InGa$_4$P$_2$Sb$_3$ in R3m, No. 160 by PET-OMat-S (machine-learned potential) → G$_{VRH}$ 29.86 GPa, E$_{VRH}$ 74.85 GPa, elastic constant C$_{11}$ 95.18 GPa, elastic constant C$_{12}$ 31.84 GPa, elastic constant C$_{13}$ 23.61 GPa, elastic constant C$_{33}$ 106.6 GPa
ScPS$_2$Te$_2$ in C2, No. 5 by PET-OMAD-S+D3(BJ) (machine-learned potential) → G$_{VRH}$ 18.50 GPa, E$_{VRH}$ 45.39 GPa
CdHgZn$_2$S$_4$ in P3m1, No. 156 by PET-MAD-S 1.6 (machine-learned potential) → G$_{VRH}$ 20.90 GPa, E$_{VRH}$ 56.61 GPa, elastic constant C$_{11}$ 89.22 GPa, elastic constant C$_{12}$ 49.52 GPa, elastic constant C$_{13}$ 46.19 GPa, elastic constant C$_{33}$ 124.6 GPa
GeHf$_2$N$_4$ in Pm, No. 6 by PET-OMat-S (machine-learned potential) → G$_{VRH}$ 37.59 GPa, E$_{VRH}$ 102.2 GPa, VRH Poisson's ratio 0.360, polycrystalline longitudinal elastic wave velocity v$_l$ 4.785 km/s, transverse elastic wave velocity in the polycrystal 2.240 km/s, Θ$_D$ (elastic) 301.9 K
geikielite (magnesium titanium trioxide) by r2SCAN → G$_{VRH}$ 95.19 GPa, E$_{VRH}$ 242.6 GPa, elastic constant C$_{11}$ 345.0 GPa, elastic constant C$_{12}$ 145.5 GPa, elastic constant C$_{13}$ 91.33 GPa
Al$_3$P$_2$Sb in P3m1, No. 156 by PET-MAD-S 1.6 (machine-learned potential) → G$_{VRH}$ 36.55 GPa, E$_{VRH}$ 92.88 GPa, elastic constant C$_{11}$ 118.1 GPa, elastic constant C$_{12}$ 42.12 GPa, elastic constant C$_{13}$ 36.64 GPa, elastic constant C$_{33}$ 141.8 GPa
Al$_5$P$_3$As$_2$ in I$\bar{4}$m2, No. 119 by PET-OMAD-S (machine-learned potential) → G$_{VRH}$ 39.86 GPa, E$_{VRH}$ 102.0 GPa, elastic constant C$_{11}$ 138.6 GPa, elastic constant C$_{12}$ 33.70 GPa, elastic constant C$_{13}$ 58.83 GPa, elastic constant C$_{33}$ 111.5 GPa
cubic double perovskite La$_2$MnCoO$_6$ in Fm$\bar{3}$m, No. 225 by PET-OMat-S (machine-learned potential) → G$_{VRH}$ 60.16 GPa, E$_{VRH}$ 162.1 GPa, elastic constant C$_{11}$ 242.8 GPa, elastic constant C$_{12}$ 143.3 GPa, elastic constant C$_{44}$ 68.32 GPa, VRH Poisson's ratio 0.347
In4PN3 in P-43m by PBEsol (remark: doubtful) → G$_{VRH}$ 40.00 GPa, E$_{VRH}$ 107.0 GPa, elastic constant C$_{11}$ 142.4 GPa, elastic constant C$_{12}$ 93.11 GPa, elastic constant C$_{44}$ 55.30 GPa, VRH Poisson's ratio 0.337
Ta$_2$Nb$_2$MoC$_5$ in R$\bar{3}$m, No. 166 by PET-MAD-S 1.6 (machine-learned potential) → G$_{VRH}$ 128.7 GPa, E$_{VRH}$ 331.5 GPa, elastic constant C$_{11}$ 423.0 GPa, elastic constant C$_{12}$ 155.3 GPa, elastic constant C$_{13}$ 204.9 GPa, elastic constant C$_{33}$ 370.8 GPa
TiTa2V5C4 in P3m1 by SevenNet-l3i5 (machine-learned potential) → G$_{VRH}$ 77.27 GPa, E$_{VRH}$ 205.4 GPa, elastic constant C$_{11}$ 315.8 GPa, elastic constant C$_{12}$ 132.0 GPa, elastic constant C$_{13}$ 145.4 GPa, elastic constant C$_{33}$ 325.8 GPa
Fe$_5$Co$_4$Pt in P4/mmm, No. 123 by SevenNet-l3i5 (machine-learned potential) → G$_{VRH}$ 83.88 GPa, E$_{VRH}$ 222.2 GPa, elastic constant C$_{11}$ 286.8 GPa, elastic constant C$_{12}$ 139.3 GPa, elastic constant C$_{13}$ 193.8 GPa, elastic constant C$_{33}$ 284.4 GPa